DFT results

At the r²SCAN with semicore states level, an O atom (bonded to 2 In and 1 Ga at 1.91 to 2.16 Å) in amorphous In-Ga oxide (In:Ga = 1:2) (defect-free, quenched sample 5) (remark: such values missed their lab check; a learned potential made the glass) shows a C_Q (e²qQ/h) of ¹⁷O of 5.90 MHz.
According to LAK on r²SCAN geometries, an O atom (bonded to 1 In and 2 Ga; to 2 Ga without the defect; 3.26 Å from the defect) at an O vacancy holding one H (charge +1; as H on metal; the missing O was bonded to 1 In, 2 Ga and 1 Zn; nearest metals Ga at 1.8 Å, Zn at 2.2 Å, In at 2.4 Å, Ga at 3.1 Å and Zn at 3.5 Å) in amorphous In-Ga-Zn oxide (In:Ga:Zn = 2:3:1) (remark: such values missed their lab check; a learned potential made the glass; includes a lasting rearrangement of the glass; the sign means little, as η is near 1) has a C_Q (e²qQ/h) of ¹⁷O of -3.97 MHz.
According to HSE06 on r²SCAN geometries, an O atom (bonded to 2 In and 1 Zn; 2.64 Å from the defect) at an O vacancy holding two H (charge 0; as two H on metals; the missing O was bonded to 3 In and 1 Zn; nearest metals In at 1.7 Å, Zn at 2.3 Å, In at 2.4 Å, In at 2.7 Å and In at 3.6 Å) in amorphous InZnO_x (In/Zn = 1/3) (remark: such values missed their lab check; a learned potential made the glass) has a C_Q (e²qQ/h) of ¹⁷O of -3.04 MHz.
According to r2SCAN meta-GGA, an O atom (bonded to 1 In and 2 Ga; 3.07 Å from the defect) (the lower in coupling of 2 such) at interstitial H (charge -1; as H on metal; nearest metals Ga at 1.5 Å, In at 2.3 Å, Ga at 3.2 Å, In at 3.3 Å and Ga at 3.3 Å) in amorphous InGaO_x (In/Ga = 1/1) (remark: such values missed their lab check; a learned potential made the glass; usually not the lowest form at this charge) has a C_Q (e²qQ/h) of ¹⁷O of 4.69 MHz and an EFG asymmetry parameter η of 0.17.
At the LAK on r²SCAN geometries level, an O atom (neighbours Ga at 1.83 Å (which has 4 O), Ga at 1.93 Å (4 O), Ga at 2.11 Å (5 O); 1.51 Å from the defect) at an O vacancy (charge +2; the missing O was bonded to 3 Ga; nearest metals Ga at 1.9 Å, Ga at 1.9 Å, Ga at 2.1 Å, Ga at 3.2 Å and Zn at 3.5 Å) in amorphous GaZnO_x (Ga/Zn = 2/1) (remark: such values missed their lab check; a learned potential made the glass; includes a lasting rearrangement of the glass) shows a C_Q (e²qQ/h) of ¹⁷O of 5.18 MHz and an EFG asymmetry parameter η of 0.38.
At the r2SCAN meta-GGA level, an O atom (bonded to 1 In, 1 Ga and 2 Zn; 3.38 Å from the defect) at interstitial H (charge -1; as a hydroxyl; nearest metals In at 2.7 Å, Zn at 2.7 Å, Zn at 2.7 Å, Ga at 2.9 Å and Zn at 3.0 Å) in amorphous In-Ga-Zn oxide (In:Ga:Zn = 2:1:2) (remark: such values missed their lab check; a learned potential made the glass; metals trap two of the electrons, and in HSE06 such forms are almost never as stable as charge +1; includes a lasting rearrangement of the glass) shows a C_Q (e²qQ/h) of ¹⁷O of -3.73 MHz and an EFG asymmetry parameter η of 0.38.
According to LAK on r²SCAN geometries, an O atom (bonded to 2 In and 2 Zn at 1.96 to 2.28 Å) in amorphous In-Zn oxide (In:Zn = 2:1) (defect-free, quenched sample 6) (remark: such values missed their lab check; a learned potential made the glass) has a C_Q (e²qQ/h) of ¹⁷O of 3.89 MHz.
At the LAK on r²SCAN geometries level, an O atom (bonded to 3 Ga; 3.60 Å from the defect) at an O vacancy holding two H (charge 0; as two H on metals; the missing O was bonded to 3 Ga; nearest metals Ga at 1.7 Å, Ga at 1.9 Å, Ga at 2.0 Å, Ga at 3.2 Å and Zn at 3.2 Å) in amorphous GaZnO_x (Ga/Zn = 5/1) (remark: such values missed their lab check; a learned potential made the glass; includes a lasting rearrangement of the glass) shows a C_Q (e²qQ/h) of ¹⁷O of 5.11 MHz.
According to r²SCAN with semicore states, an O atom (bonded to 3 In and 1 Ga at 1.90 to 2.31 Å) in amorphous InGaO_x (In/Ga = 2/1) (sample 5, generated by quenching, no defect introduced) (remark: such values missed their lab check; a learned potential made the glass) has a C_Q (e²qQ/h) of ¹⁷O of -2.42 MHz.
According to HSE06 on r²SCAN geometries, an O atom (bonded to 2 In and 2 Zn; 3.04 Å from the defect) at an O vacancy (charge +2; the missing O was bonded to 4 Zn; nearest metals Zn at 2.5 Å, Zn at 2.6 Å, Zn at 2.6 Å, Zn at 2.9 Å and Zn at 3.0 Å) in amorphous indium gallium zinc oxide with an atomic ratio of In:Ga:Zn = 5:1:6 (remark: such values missed their lab check; a learned potential made the glass) has a C_Q (e²qQ/h) of ¹⁷O of -2.08 MHz.
At the LAK on r²SCAN geometries level, an O atom (bonded to 3 In and 1 Zn; 2.92 Å from the defect) at an O vacancy holding two H (charge 0; as two H on metals; the missing O was bonded to 4 In; nearest metals In at 2.1 Å, In at 2.2 Å, In at 2.5 Å, In at 2.5 Å and Ga at 3.6 Å) in amorphous In-Ga-Zn oxide (In:Ga:Zn = 3:1:2) (remark: such values missed their lab check; a learned potential made the glass; the sign means little, as η is near 1) shows a C_Q (e²qQ/h) of ¹⁷O of 2.55 MHz.
According to LAK on r²SCAN geometries, an O atom (bonded to 1 In and 2 Ga at 1.85 to 2.20 Å) in amorphous InGaO_x (In/Ga = 1/5) (sample 7, generated by quenching, no defect introduced) (remark: such values missed their lab check; a learned potential made the glass) has a C_Q (e²qQ/h) of ¹⁷O of 4.32 MHz.
At the HSE06 on r²SCAN geometries level, an O atom (bonded to 4 Zn; 2.86 Å from the defect) at an O vacancy with one H 2.3 Å away (charge -1; as H on metal; the missing O was bonded to 2 Ga and 1 Zn; the metals nearest to the vacant site are Ga at 1.6 Å, Ga at 1.8 Å, Zn at 2.5 Å, Zn at 2.9 Å and Zn at 3.3 Å) in amorphous GaZnO_x (Ga/Zn = 1/5) (remark: such values missed their lab check; a learned potential made the glass; metals trap two of the electrons, and in HSE06 such forms are almost never as stable as charge +1; the sign means little, as η is near 1) shows a C_Q (e²qQ/h) of ¹⁷O of -1.31 MHz.
According to HSE06 on r²SCAN geometries, an O atom (bonded to 3 In and 1 Zn; 2.92 Å from the defect) at an O vacancy holding one H (charge -1; as H on metal; the missing O was bonded to 3 In; nearest metals In at 2.1 Å, In at 2.6 Å, In at 2.6 Å, Ga at 2.6 Å and Ga at 3.1 Å) in amorphous indium gallium zinc oxide with an atomic ratio of In:Ga:Zn = 2:1:3 (remark: such values missed their lab check; a learned potential made the glass; the structure isn't a minimum in HSE06; it may ionize in a larger cell; metals trap two of the electrons, and in HSE06 such forms are almost never as stable as charge +1) has a C_Q (e²qQ/h) of ¹⁷O of 3.00 MHz.
At the HSE06 on r²SCAN geometries level, an O atom (bonded to 3 In and 1 Zn; 3.62 Å from the defect) at an O vacancy (charge 0; the missing O was bonded to 1 In and 3 Zn; nearest metals In at 1.9 Å, Zn at 2.0 Å, Zn at 2.3 Å, Zn at 2.4 Å and In at 2.9 Å) in amorphous InZnO_x (In/Zn = 1/1) (remark: such values missed their lab check; a learned potential made the glass; it may ionize in a larger cell) shows a C_Q (e²qQ/h) of ¹⁷O of 2.78 MHz.
At the HSE06 on r²SCAN geometries level, an O atom (neighbours Zn at 1.94 Å (which has 4 O), Zn at 1.95 Å (3 O), Zn at 2.02 Å (4 O), Zn at 2.11 Å (4 O); 3.54 Å from the defect) at an O vacancy holding one H (charge -1; as H on metal; the missing O was bonded to 1 In and 3 Zn; nearest metals Zn at 1.9 Å, Zn at 2.0 Å, Zn at 2.1 Å, In at 2.6 Å and Zn at 3.1 Å) in amorphous InZnO_x (In/Zn = 1/5) (remark: such values missed their lab check; a learned potential made the glass; metals trap two of the electrons, and in HSE06 such forms are almost never as stable as charge +1) shows a C_Q (e²qQ/h) of ¹⁷O of -2.16 MHz and an EFG asymmetry parameter η of 0.69.
At the r2SCAN meta-GGA level, an O atom (bonded to 1 Ga and 3 Zn; 3.76 Å from the defect) at interstitial H (charge +1; as a hydroxyl; nearest metals Zn at 2.3 Å, Ga at 2.3 Å, Zn at 2.4 Å, Ga at 2.6 Å and Ga at 2.6 Å) in amorphous GaZnO_x (Ga/Zn = 1/1) (remark: such values missed their lab check; a learned potential made the glass) shows a C_Q (e²qQ/h) of ¹⁷O of 2.07 MHz and an EFG asymmetry parameter η of 0.89.
At the r2SCAN meta-GGA level, an O atom (neighbours Zn at 2.03 Å (which has 4 O), In at 2.12 Å (5 O), In at 2.20 Å (6 O), In at 2.38 Å (5 O); 3.1 Å from the defect) at an O vacancy holding one H (charge +1; as H on metal; the missing O was bonded to 3 In; nearest metals In at 1.9 Å, In at 2.0 Å, In at 2.1 Å, In at 3.6 Å and In at 3.7 Å) in amorphous In-Zn oxide (In:Zn = 5:1) (remark: such values missed their lab check; a learned potential made the glass) shows a C_Q (e²qQ/h) of ¹⁷O of 1.17 MHz and an EFG asymmetry parameter η of 0.43.
According to LAK on r²SCAN geometries, an O atom (bonded to 2 Ga and 1 Zn at 1.84 to 1.96 Å) in amorphous indium gallium zinc oxide with an atomic ratio of In:Ga:Zn = 1:4:1 (sample 3, generated by quenching, no defect introduced) (remark: such values missed their lab check; a learned potential made the glass) has a C_Q (e²qQ/h) of ¹⁷O of 5.25 MHz.
According to HSE06 on r²SCAN geometries, an O atom (bonded to 2 In and 1 Ga; 3.19 Å from the defect) at an O vacancy with one H 2.3 Å away (charge -1; as H on metal; the missing O was bonded to 2 In and 2 Zn; the metals nearest to the vacant site are Zn at 1.6 Å, In at 1.8 Å, Zn at 1.9 Å, In at 2.3 Å and Ga at 3.4 Å) in amorphous InGaZnO4 quenched at 270 K/ps (remark: such values missed their lab check; a learned potential made the glass; it may ionize in a larger cell; metals trap two of the electrons, and in HSE06 such forms are almost never as stable as charge +1) has a C_Q (e²qQ/h) of ¹⁷O of 4.75 MHz.
At the r2SCAN meta-GGA level, an O atom (bonded to 2 Ga and 1 Zn; 3.54 Å from the defect) at interstitial H (charge -1; as a hydroxyl; nearest metals Zn at 2.5 Å, Zn at 2.6 Å, Ga at 2.7 Å, Zn at 2.7 Å and Ga at 2.7 Å) in amorphous GaZnO_x (Ga/Zn = 1/2) (remark: such values missed their lab check; a learned potential made the glass; metals trap two of the electrons, and in HSE06 such forms are almost never as stable as charge +1; includes a lasting rearrangement of the glass) shows a C_Q (e²qQ/h) of ¹⁷O of 4.84 MHz and an EFG asymmetry parameter η of 0.52.
According to HSE06 on r²SCAN geometries, an O atom (bonded to 1 In and 3 Zn; 2.95 Å from the defect) at interstitial H (charge +1; as a hydroxyl; nearest metals Zn at 2.2 Å, Zn at 2.5 Å, In at 2.6 Å, In at 2.6 Å and In at 2.8 Å) in amorphous InZnO_x (In/Zn = 1/2) (remark: such values missed their lab check; a learned potential made the glass) has a C_Q (e²qQ/h) of ¹⁷O of 2.27 MHz.
According to r2SCAN meta-GGA, an O atom (bonded to 4 Zn; 2.94 Å from the defect) at interstitial H (charge -1; as H on metal; nearest metals Zn at 1.7 Å, Zn at 1.7 Å, Ga at 2.9 Å, Zn at 3.1 Å and Ga at 3.4 Å) in amorphous indium gallium zinc oxide with an atomic ratio of In:Ga:Zn = 1:3:6 (remark: such values missed their lab check; a learned potential made the glass; usually not the lowest form at this charge) has a C_Q (e²qQ/h) of ¹⁷O of -2.13 MHz and an EFG asymmetry parameter η of 0.43.
According to LAK on r²SCAN geometries, an O atom (bonded to 2 Ga and 1 Zn; 3.43 Å from the defect) at interstitial H (charge -1; as a hydroxyl; nearest metals Ga at 2.5 Å, Ga at 2.6 Å, Ga at 2.6 Å, In at 2.8 Å and In at 2.8 Å) in amorphous In-Ga-Zn oxide (In:Ga:Zn = 3:2:1) (remark: such values missed their lab check; a learned potential made the glass; it may ionize in a larger cell; metals trap two of the electrons, and in HSE06 such forms are almost never as stable as charge +1; includes a lasting rearrangement of the glass; the sign means little, as η is near 1) has a C_Q (e²qQ/h) of ¹⁷O of 4.36 MHz.